When Ga on Al's site next to interstitial Cu in alpha-Al2O3 [R-3c] (charge +2, spin 1/2, about C1 symmetry, nucleus: O with 4 Al at 1.89 to 2.10 Å and 1 Cu at 2.00 Å, 2.0 Å from the atom with the most spin) is calculated with HSE06 hybrid DFT, the ¹⁷O principal hyperfine coupling constant (smallest in magnitude) is -8.50 MHz, the intermediate-magnitude principal value of the ¹⁷O hyperfine tensor is -8.58 MHz, the ¹⁷O A-tensor eigenvalue of largest magnitude is -34.1 MHz and the core-polarisation term of the isotropic ¹⁷O HFCC is 6.15 MHz.
When TiO2 [I41/amd] (anatase structure, in tension along [100], other stresses relaxed) is calculated with r2SCAN meta-GGA (remark: past the first instability in r2SCAN), the bond distance r_Ti–O (bond with the largest elongation, ε_tensile = 20%) is 2.282 Å, the bond distance r_Ti–O (bond with the largest elongation, ε_tensile = 22.5%) is 2.328 Å, the bond distance r_Ti–O (bond with the largest elongation, ε_tensile = 25%) is 2.375 Å and the bond distance r_Ti–O (bond with the largest elongation, ε_tensile = 27.5%) is 2.422 Å.
We ran r2SCAN+rVV10 on planar-constrained hexagonal h-Al0.75Sc0.25N doped with Zr on 6.25% of cation sites and charge-balanced by 2.08% cation vacancies (epitaxial constraint: wurtzite-phase (0001), biaxial strain -1%, single quasirandom configuration, Al32Sc12Zr3N48) (remark: not checked against measurements) and found that its relative energy (wurtzite film = 0) is 258.0 meV per formula unit.
When the recoil ejection of Cl from the surface of HCl-modified Si(100) (6.8 HCl nm⁻² added to the bare p(2×2) buckled-dimer surface) (one trajectory with 4.811 eV imparted along the outward normal to the topmost atom, Cl, held to the surface by 1 Cl-Si bond, 1.18 nm² surface cell at 0 K) is calculated with r2SCAN molecular dynamics, the ejection angle from the surface normal as the Cl3Si clears the surface is 40 deg, the E∥ of Cl3Si as it clears the surface is 0.08 eV, the ro-vibrational KE of Cl3Si upon detachment from the surface is 0.75 eV, the instantaneous kinetic energy of the substrate atoms as the Cl3Si breaks clear is 0.33 eV and the maximum displacement magnitude among slab atoms when the Cl3Si has just cleared the surface is 0.47 Å.
We ran PBEsol on r2SCAN geometries on Si diffusing by the vacancy mechanism in ZrC [Fm-3m, No. 225] (substituting for Zr, as a complex with a vacant Zr site) (remark: not checked against measurements; a lower path may be missing; activation energies built on it missed their lab check) and found that its activation energy for migration in three dimensions is 4.61 eV and its highest transition-state energy among the impurity hops, referenced to the ground-state impurity–vacancy complex is 2.69 eV.
We ran CCSD(T)//ωB97X-D3(BJ) on the gas-phase dissociative ionization e⁻ + Nb(vinyl)F4 → NbF4⁺ + C2H3 + 2 e⁻ (remark: not checked against measurements) and found that its thermodynamic threshold energy at 0 K is 10.97 eV.
When the gas-phase formation of BBr2OCH2CH3 and HBr from BBr3 and CH3CH2OH by protonolysis is calculated with ωB97M-V//ωB97X-D3(BJ), the heat of reaction ΔH at 298 K is -85.7 kJ mol⁻¹, the ΔGr at 1 bar and 100 °C is -80.8 kJ mol⁻¹, the ΔGr at 1 bar and 200 °C is -79.0 kJ mol⁻¹, the ΔGr at 1 bar and 300 °C is -77.2 kJ mol⁻¹ and the ΔGr at 1 bar and 400 °C is -75.5 kJ mol⁻¹.
We ran r2SCAN+rVV10 + harmonic transition-state theory on a regular O atom near the interface of amorphous Al2O3 on SnO(001) (3.8 Å into the amorphous Al2O3 from interface 1, total charge +1, reaction: O-H → H on another O, sought towards the channel's middle) (remark: one path at one site in one model; only H's modes are counted; no tunnelling; not checked against measurements) and found that its deuterium kinetic isotope effect (kH/kD) on the forward rate constant at 125 °C is 3.0, its deuterium kinetic isotope effect (kH/kD) on the forward rate constant at 400 °C is 2.1, its kH/kD for the reverse reaction at 125 °C is 2.9 and its kH/kD for the reverse reaction at 400 °C is 2.1.
When a Ga atom (bonded to 4 O; 3.30 Å from the defect) at an O vacancy holding one H (charge -1; as H on metal; the missing O was bonded to 2 In, 1 Ga and 1 Zn; nearest metals In at 1.8 Å, Zn at 1.9 Å, Ga at 2.3 Å, In at 2.6 Å and Zn at 3.0 Å) in a-InGaZnO4 is calculated with r2SCAN meta-GGA (remark: not checked against measurements; a learned potential made the glass; it may ionize in a larger cell; metals trap two of the electrons, and in HSE06 such forms are almost never as stable as charge +1; without the cell's charged background, about 0.2 eV higher per unit of positive charge; with the core hole its sign may differ), the initial-state Ga 1s binding energy relative to the average for gallium in the defect-free film is 0.10 eV and the initial-state chemical shift of the Ga 1s XPS binding energy from the same atom's defect-free value is 0.01 eV.
When the B_Al–H_i complex in wurtzite AlN [P63mc, No. 186] (charge 0, spin 1/2, about Cs symmetry, nucleus: Al with 4 N at 1.89 to 1.93 Å, 3.13 Å from the atom with the most spin, mean of 2 alike) is calculated with HSE06 hybrid DFT (remark: this charge is never the stable one; the isotropic part lacks core polarization), the ²⁷Al principal hyperfine constant Aii (smallest in magnitude) is 18.2 MHz, the intermediate-magnitude principal component of A(²⁷Al) is 18.8 MHz and the ²⁷Al principal hyperfine constant Aii (largest in magnitude) is 22.8 MHz.
We ran r2SCAN meta-GGA on an unsupported 0.2-nm-thick nanosheet with (010) faces, made of Ru2Si [Pnma, No. 62] (1 monolayer, 300 K, transport along [001]) (remark: not checked against measurements; magnetic here, unlike the bulk, perhaps spuriously) and found that its Sharvin conductance per unit width is 1.14 G₀/nm, its ballistic conductance per unit cross-sectional area is 0.440 ×10¹⁵ S/m², its ballistic conductance per area normalized to the bulk value is 0.812, its fraction of bulk conductivity at the same constant scattering time is 0.998 and its majority-spin fraction of the ballistic conductance is 33 %.
When the Ga_Ge–Ga_Ge complex in rutile GeO2 [P42/mnm, No. 136] (most stable configuration of each charge state) is calculated with HSEsol (remark: the supercell may bias an open shell's anisotropy; not checked against measurements), the strain derivative of the defect formation energy, dE_f/dε, for biaxial tension in the (001) plane, q = -1, EF at the VBM is -114 meV/% and the first derivative of the defect formation energy with respect to tensile strain, [100] uniaxial stress, q = -1, Fermi level pinned at the top of the valence band is -30 meV/%.
When HI* → H* + I* on Co/Si-terminated CoSi2(110) is calculated with r2SCAN+rVV10//rev-vdW-DF2 (remark: not checked against measurements), the reaction energy with each species adsorbed separately is -1.54 eV.
We ran r2SCAN ΔSCF on HSE06 geometries on a Si atom (bonded to 4 C at 1.74 to 1.90 Å; 2.8 Å from the defect's centre; 3.7 Å into the 4H-SiC from the interface at the Si face (0001) of 4H-SiC) at a Si vacancy (charge +1; spin moment 1 μB; 5.8 Å into the 4H-SiC from the interface at the Si face (0001) of 4H-SiC) in a stack of SiO2/4H-SiC stack with (0001) and (000-1) interfaces (remark: atoms' shifts narrowly missed their lab check; one small model of the interface; the mean of any spin-split line; atoms move off their sites; the frozen core made Si's shifts 12% too large in test molecules) and found that its Si 2p binding energy shift with respect to the average in the interior of defect-free 4H-SiC is -0.29 eV.
We ran r2SCAN meta-GGA on an O atom (neighbours In at 2.08 Å (which has 5 O), In at 2.18 Å (5 O), In at 2.19 Å (5 O), In at 2.27 Å (5 O); 2.58 Å from the defect) at an O vacancy holding one H (charge +1; as H on metal; the missing O was bonded to 4 In; nearest metals In at 1.9 Å, In at 2.2 Å, In at 2.2 Å, In at 2.7 Å and In at 3.4 Å) in a-In2O3 (remark: such values missed their lab check; a learned potential made the glass) and found that its ¹⁷O QCC (C_Q) is -1.34 MHz and its electric field gradient asymmetry parameter is 0.44.
We ran r2SCAN+rVV10 + transition-state theory with a kT/h prefactor on a near-interface Ga dangling bond with three N back-bonds at SiO2 on both polar faces of GaN (0.7 Å into the GaN from interface 1, the Ga face, (0001), of GaN against SiO2, total charge 0, reaction: Ga-Cl + H2O → Ga-OH + HCl) (remark: one path at one site in one model; not checked against measurements) and found that its lg(kf/s⁻¹), ZPE-corrected, at 125 °C is -11.6, its lg(kf/s⁻¹), ZPE-corrected, at 400 °C is -1.4, its log10 of the ZPE-corrected reverse rate constant in s⁻¹ at 125 °C is 7.9 and its log10 of the ZPE-corrected reverse rate constant in s⁻¹ at 400 °C is 10.2.